Simulation summary

r²SCAN+rVV10 predicts that the ligand transfer F* + AlH(CH3)2 → H* + AlF(CH3)2, which hands H to a top Al atom (originally bonded to 6 F) on α-AlF₃(011̄2) at its sixfold-coordinated site (periodic surface cell, 1.92 nm² in area) has a ZPE correction to E_a, referenced to the start of the path of -0.04 eV, a ΔZPE of the transition state relative to the separated reactants of 0.09 eV, a ZPE correction to the adsorption energy before reaction of 0.13 eV and a ZPE(separated products) − ZPE(separated reactants) of 0.03 eV.
r²SCAN+rVV10 predicts that the ligand transfer F* + TiCl4 → Cl* + TiFCl3, which hands Cl to a top Zr atom (originally bonded to 5 F and 3 O; already with 1 Cl in place of as many F) on fluorinated monoclinic ZrO2(-111), with 18.0 F per nm² (1.33 nm² cell) (remark: the saddle may be that of another motion; the starting surface has a lower form; the surface is metastable, as it has a lower form) has a ΔZPE of activation from the adsorbed state of 0.01 eV and a ΔZPE of the transition state relative to the separated reactants of 0.02 eV.
r²SCAN+rVV10 predicts that the reaction OMe* → H2C=O* + H* (ligand's decomposition on a metal; following MeOH → OMe* + H) on bare Co(0001) surface (slab model with a 0.84 nm² lateral cell) has a ZPE contribution to the activation energy of -0.18 eV and a zero-point energy correction to the reaction energy of -0.13 eV.
r²SCAN+rVV10 predicts that the reaction CoCp(CO)2 → Co(C5H5)(CO)* + CO (neutral ligand's displacement) on hydroxylated alpha-Al₂O₃ (0001) surface with 15.3 bridging OH groups per square nanometre (slab model with a 1.37 nm² lateral cell) (remark: a structure isn't fully relaxed; its electronic state is in doubt) has a zero-point vibrational energy (ZPVE) correction to the barrier height, measured from the adsorbed state of -0.12 eV and a ZPE(TS) − ZPE(separated reactants) of -0.09 eV.
r²SCAN+rVV10 predicts that the etch step (*O)3SiF + HF(g) + HF(g) → (*O)2SiF2 + *OH + HF(g) (HF breaking the Si-O back bond, with a second HF as the proton's relay) on amorphous SiO₂ with a surface OH concentration of 4.1 × 10¹⁴ cm⁻² (initial Si site coordination: 1 F at 1.59 Å + 3 O at 1.60/1.62/1.63 Å, A_cell = 1.45 nm²) (remark: one patch of a glass that a learned potential made; one site of one small amorphous model; the reference surface relaxed to a lower form; the surface is metastable, as it has a lower form) has a ΔZPE of activation from the adsorbed state of -0.10 eV, a ΔZPE of the transition state relative to the separated reactants of 0.06 eV, a ZPE correction to the co-adsorption energy of the two molecules in the pre-reaction state of 0.16 eV and a ZPE(separated products) − ZPE(separated reactants) of 0.10 eV.
r²SCAN+rVV10 predicts that the reaction ZrCl4 → ZrCl3* + Cl* (dissociative adsorption) on bare β-Si3N4(0001) (simulation box cross-sectional area: 1.50 nm2) (remark: other bonds change too) has a ΔZPE (adsorbed reactants → transition state) of -0.05 eV, a ΔZPE (separated reactants → transition state) of 0.03 eV and a ΔZPE_rxn (separated reactants → product) of 0.05 eV.
r²SCAN+rVV10 predicts that the reaction Et* + H* → C2H6 (ligand's removal by adsorbed hydrogen; following C2H6 → Et* + H*) on bare Ta(110) surface (slab model with a 1.23 nm² lateral cell) has a ZPE contribution to the activation energy of -0.08 eV and a difference in zero-point energy between the separated products and the reactant state (products minus reactant) of 0.15 eV.
r²SCAN+rVV10 predicts that the reaction F* + H* → HF(g) (recombinative desorption) at two neighbouring top atoms (Ge-F and Sn-H) on otherwise H-terminated Ge(111) (slab model with a 1.25 nm² lateral cell) has a ZPE contribution to the activation energy of -0.07 eV and a difference in zero-point energy between the separated products and the reactant state (products minus reactant) of 0.01 eV.
r²SCAN+rVV10 predicts that the reaction Si-H* + Ti(OMe)4 → Si-Ti(OMe)3* + MeOH (ligand exchange on a hydrogen-ended surface) on 2×1-reconstructed Si(100) surface with each dimer atom capped by a single hydrogen atom (simulation box cross-sectional area: 1.18 nm2) has a ΔZPE (adsorbed reactants → transition state) of -0.01 eV, a ΔZPE (separated reactants → transition state) of 0.00 eV, a ZPE correction to the pre-reaction adsorption energy of 0.01 eV and a ΔE_ZPE of reaction, separated products minus separated reactants of 0.07 eV.
r²SCAN+rVV10 predicts that the reaction C2H5* → H* + C2H4(g) (β-hydride elimination; the group's β H atom goes to a surface P atom that is bonded to its site) at two bonded surface atoms (In-C2H5 and bare P) on otherwise clean 2×2-reconstructed InP(111)A (slab model with a 1.80 nm² lateral cell) has a ZPE contribution to the activation energy of -0.18 eV and a difference in zero-point energy between the separated products and the reactant state (products minus reactant) of -0.14 eV.
r²SCAN+rVV10 predicts that the etch step XeF2(g) → F (on 1 Pt) + XeF (on 1 Pt) (XeF2 breaking its Xe-F bond) on bare Pt(111) surface (periodic surface cell, 1.07 nm² in area) (remark: a structure isn't fully relaxed; its electronic state is in doubt) has a ΔZPE of activation from the adsorbed state of -0.02 eV and a ΔZPE of the transition state relative to the separated reactants of -0.02 eV.
r²SCAN+rVV10 gives the ligand transfer F* + AlCl(CH3)2 → CH3* + AlFCl(CH3), which hands CH3 to a top Sc atom (originally bonded to 6 F) on ScF₃ (100) facet at its site of sixfold coordination (periodic surface cell, 1.62 nm² in area) a ZPE correction to E_a, referenced to the start of the path of -0.03 eV, a ΔZPE of the transition state relative to the separated reactants of 0.07 eV, a ZPE correction to the adsorption energy before reaction of 0.08 eV and a ZPE(separated products) − ZPE(separated reactants) of -0.03 eV.
r²SCAN+rVV10 predicts that the reaction SiF4(g) → SiF3* + F* (dissociative adsorption; the two halves go to the two atoms of one dimer) at whichever two nearby dimer atoms give the lowest path (bare Ge and bare Ge) on clean Ge(001)-2×1 (2.56 nm² cell) has a zero-point vibrational energy (ZPVE) correction to the barrier height, measured from the adsorbed state of -0.02 eV, a ZPE(TS) − ZPE(separated reactants) of -0.01 eV, a ZPE correction to the adsorption energy of the unreacted adsorbed state of 0.01 eV and a ZPE contribution to the overall reaction energy, from the separated reactants to the product of 0.00 eV.
r²SCAN+rVV10 predicts that the reaction O-H* + O-Zr(NMe2)3* → (O)2Zr(NMe2)2* + HNMe2 (later ligand exchange; following O-H* + Zr(NMe2)4 → O-Zr(NMe2)3* + HNMe2; the grafted Zr is bonded to one O and two OH of the surface) on hydroxylated hexagonal La2O3(0001), with 10.0 OH per nm² (1.20 nm² cell) has a ZPE contribution to the activation energy of -0.10 eV and a difference in zero-point energy between the separated products and the reactant state (products minus reactant) of 0.03 eV.
r²SCAN+rVV10 predicts that the reaction Ga(CH3)3(g) + H* → Ga(CH3)2* + CH4(g) (exchange with a surface group; the molecule's C atom bonds to the surface group's H atom, and the rest of the molecule stays on the surface) at a surface N adatom on InN (0001) growth surface, 2×2, with N adatoms and H surface coverage (slab model with a 1.30 nm² lateral cell) has a ZPE correction to the activation barrier, measured from an intermediate of -0.15 eV, a ZPE(TS) − ZPE(separated reactants) of -0.09 eV, a ZPE correction to the adsorption energy of the unreacted adsorbed state of 0.03 eV and a ZPE contribution to the overall reaction energy, with reactants and products both at infinite separation of 0.00 eV.
r²SCAN+rVV10 predicts that the reaction SiHCl(g) + H* → SiH2Cl* (insertion in a surface bond) at a surface Si atom on H-covered 3C-SiC(001) 2×1 surface (slab model with a 1.52 nm² lateral cell) has a zero-point vibrational energy (ZPVE) correction to the barrier height, measured from the adsorbed state of -0.02 eV, a ZPE(TS) − ZPE(separated reactants) of 0.03 eV, a ZPE correction to the adsorption energy of the unreacted adsorbed state of 0.06 eV and a ZPE contribution to the overall reaction energy, from the separated reactants to the product of 0.10 eV.
r²SCAN+rVV10 predicts that the ligand transfer O* + MoF6 → O-MoF5* + F*, which hands F to a top Ti atom (originally bonded to 5 O) on bare rutile TiO2(110) (1.15 nm² cell) (remark: its electronic state is in doubt; sensitive to the slab's thickness) has a ΔZPE of activation from the adsorbed state of 0.01 eV and a ZPE correction to the adsorption energy before reaction of 0.02 eV.
r²SCAN+rVV10 predicts that the ligand transfer F* + Si(CH3)4 → CH3* + SiF(CH3)3, which hands CH3 to a top Hf atom (originally bonded to 6 F) on amorphous-state HfOF₂ (periodic surface cell, 1.39 nm² in area) (remark: one site of one small amorphous model) has a ΔZPE of activation from the adsorbed state of -0.02 eV, a ΔZPE of the transition state relative to the separated reactants of -0.02 eV, a ZPE correction to the adsorption energy before reaction of 0 eV and a ZPE(separated products) − ZPE(separated reactants) of -0.05 eV.
r²SCAN+rVV10 predicts that the reaction SiH3(g) + H* → SiH4(g) (abstraction by a radical) at a surface C atom on H-covered diamond(001)-2×1 (1.01 nm² cell) has a zero-point vibrational energy (ZPVE) correction to the barrier height, measured from the adsorbed state of -0.15 eV, a ZPE(TS) − ZPE(separated reactants) of -0.12 eV, a ZPE correction to the adsorption energy of the unreacted adsorbed state of 0.03 eV and a ZPE contribution to the overall reaction energy, with reactants and products both at infinite separation of -0.07 eV.
r²SCAN+rVV10 predicts that the reaction C5H5* + H* → CpH (ligand's removal by adsorbed hydrogen; following CpH → C5H5* + H*) on bare Al(111) surface (slab model with a 1.10 nm² lateral cell) has a ZPE contribution to the activation energy of -0.05 eV and a difference in zero-point energy between the separated products and the reactant state (products minus reactant) of 0.12 eV.
r²SCAN+rVV10 gives the reaction Ga(CH3)3(g) → Ga(CH3)2* + CH3* (dissociative adsorption; Ga(CH3)2 goes to the N atom and CH3 to the Ga atom) at two bonded surface atoms (bare Ga and bare N) on In₀.₂₅Ga₀.₇₅N(101̄0) clean surface (slab model with a 1.39 nm² lateral cell) (remark: one random arrangement of the alloy; the saddle may be that of another motion) a zero-point vibrational energy (ZPVE) correction to the barrier height, measured from the adsorbed state of -0.03 eV and a ZPE(TS) − ZPE(separated reactants) of 0.02 eV.
r²SCAN+rVV10 gives the reaction OH* → O* + H* (ligand's decomposition on a metal; following H2O → OH* + H) on bare Cu(111) surface (slab model with a 0.88 nm² lateral cell) a ZPE contribution to the activation energy of -0.20 eV and a zero-point energy correction to the reaction energy of -0.10 eV.
r²SCAN+rVV10 predicts that the ligand transfer Cl* + Hdmae → dmae* + HCl (dmae = 2-dimethylaminoethoxide), which hands dmae to a top Ni atom (originally bonded to 5 Cl) on (101̄4) NiCl₂ (periodic surface cell, 1.44 nm² in area) has a ΔZPE of activation from the adsorbed state of -0.15 eV, a ΔZPE of the transition state relative to the separated reactants of -0.12 eV and a ZPE correction to the adsorption energy before reaction of 0.03 eV.
r²SCAN+rVV10 gives the ligand transfer F* + SiCl2(CH3)2 → Cl* + SiFCl(CH3)2, which hands Cl to a top Ca atom (originally bonded to 7 F) on (111) CaF₂ (periodic surface cell, 1.52 nm² in area) a ΔZPE of activation from the adsorbed state of 0.02 eV, a ΔZPE of the transition state relative to the separated reactants of 0.04 eV, a ZPE correction to the adsorption energy before reaction of 0.03 eV and a ZPE(separated products) − ZPE(separated reactants) of 0.01 eV.